trigonal RbScGeBr6 (P312) was studied in PET-MAD-S 1.6+D3(BJ) (machine-learned potential), where its elastic stiffness constant C44 equals 7.03 GPa, its Poisson's ratio (Voigt–Reuss–Hill average) equals 0.332, its vL (polycrystal) equals 2.454 km/s, its polycrystalline shear wave velocity equals 1.232 km/s and its Debye temperature from elastic constants equals 124.9 K.

A tellurium dopant on an arsenic site (site 4 of 4) in monoclinic Ga3Al3P2As4 (Pm) (1 in 8) was studied in HSE06 hybrid DFT, where its calculated widest gap in the density of states around EF equals 1.669 eV and its calculated occupied-unoccupied gap equals 0.000 eV.

Within HSE06 hybrid DFT, a copper dopant on a zinc site in hexagonal SrMgZn (P-6m2) (1 in 12) is found to have a density of electronic states g(E) within roughly 0.4 eV on either side of the Fermi level of 0.629 states/eV per atom.

Within HSE12s, the (0 1 0) face of triclinic BaSn2Te3 (P-1) (20.9 Å film) is found to have a VBM depth below vacuum of 5.48 eV.

Within rVV10, a 2D sheet of trigonal Mg2Al2S3Te2 (P-3m1) (2 layers) is found to have a CBM depth below vacuum of 3.31 eV.

tetragonal NiGe (P4/nmm) was studied in HSE06 hybrid DFT, where its calculated band-gap energy equals 0.00 eV.

tetragonal Rb2VCl4Br2 (I4/mmm) was studied in r2SCAN meta-GGA (remark: doubtful: the run may have ended in a false, metastable or unconverged electronic or spin state), where its density of electronic states g(E) within roughly 0.4 eV on either side of the Fermi level equals 0.327 states/eV per atom, its spin polarization P close to the Fermi level equals 98.35 % and its highest spin moment of any atom equals 1.077 μ_B.

The (11-20) face of rhombohedral IrCo4Ni2 (R3m) (6.3 Å film) was studied in r2SCAN meta-GGA, where its work function Φ equals 4.50 eV.

Neutral antisite aluminum on the palladium sublattice (next to 4 Pd and 8 Pt) in tetragonal Pt4Pd3Al (I4/mmm) (32-atom cell) was studied in rev-vdW-DF2, where its density of electronic states g(E) within roughly 0.4 eV on either side of the Fermi level equals 0.840 states/eV per atom.

Within MACE-MPA-0 (machine-learned potential), rhombohedral Na2ScO6I (R-3) is found to have a formation energy from the elements of -1.82 eV/atom.

YLu3S3O4 (Amm2) was studied in r2SCAN meta-GGA, where its electron effective mass m* equals 0.35 mₑ.

The (1 0 1) face of tetragonal BaLa2O2 (I4/mmm) (8.1 Å film) was studied in DFT (PBEsol), where its density of electronic states g(E) within roughly 0.2 eV on either side of the Fermi level equals 1.127 states/eV per atom.

hexagonal TaSnSe2 (P63/mmc) was studied in DFT (PBEsol) (remark: doubtful), where its density of electronic states g(E) within roughly 0.4 eV on either side of the Fermi level equals 0.382 states/eV per atom.

The (001) surface of Pd8GaTe2 (P-1) (12.7 Å film) was studied in r2SCAN+SOC, where its calculated band-gap energy equals 0.00 eV.

orthorhombic HfZr2N (Immm) was studied in DFT-LDA, where its average volume per atom equals 17.2 Å^3/atom.

Within SevenNet-l3i5 (machine-learned potential), a neutral vacant cobalt site in pyrite CoS2 (24-atom cell, Co-rich) is found to have a ΔEf of 1.20 eV.

A lead dopant on an aluminum site in trigonal Ti5NbAl2C4 (P-3m1) (25% Pb) was studied in DFT (PBEsol), where its density of electronic states g(E) within roughly 0.4 eV on either side of the Fermi level equals 0.336 states/eV per atom.

Within DFT (PBEsol), the (1 0 0) face of orthorhombic Pb3Sn2SeTe4 (Imm2) (4.5 Å film) is found to have a specific surface energy of 0.25 J m⁻².

Neutral antisite indium on the scandium sublattice in rhombohedral ScInSe2 (R-3m) (28-atom cell) was studied in r2SCANh, where its calculated widest gap in the density of states around EF equals 0.453 eV and its calculated occupied-unoccupied gap equals 0.453 eV.

Within r2SCAN meta-GGA, a lead dopant on a gallium site (6-fold site) in orthorhombic KGa3 (F222) (1 in 18) is found to have a substitution energy of 0.99 eV.

Within r2SCAN meta-GGA, a rubidium dopant on a cesium site in rhombohedral CsGdS2 (R-3m) (1 in 7) is found to have a total magnetization of the cell of 49 μ_B and a highest spin moment of any atom of 6.766 μ_B.

The (1 1 0) face of tetragonal Sc2ZrPd3 (P4/mmm) (6.8 Å film) was studied in HSE06 hybrid DFT, where its work function Φ equals 3.59 eV.

Within DFT (PBEsol), an oxygen dopant on a nitrogen site (site 3 of 3) in orthorhombic B3N2P (C222) (1 in 8) is found to have a substitution energy of -0.31 eV.

The (1 0 0) face of tetragonal MnCo4Ni4 (I4/mmm) (7.4 Å film) was studied in HSE06 hybrid DFT (remark: doubtful: it includes the strain energy of another functional's geometry), where its specific surface energy equals 2.02 J m⁻².